With rev-vdW-DF2, we obtain for MoH2 adsorbed on Mo/Si-terminated tetragonal MoSi2(110) a shortest interfacial Mo–Si bond, adsorbate Mo to surface Si of 2.31 angstrom, a shortest Mo_ads–Mo_surf distance of 2.77 angstrom, a shortest interfacial H–Mo bond, adsorbate H to surface Mo of 1.88 angstrom and a Mo-H bond length of the adsorbed species of 1.91 angstrom.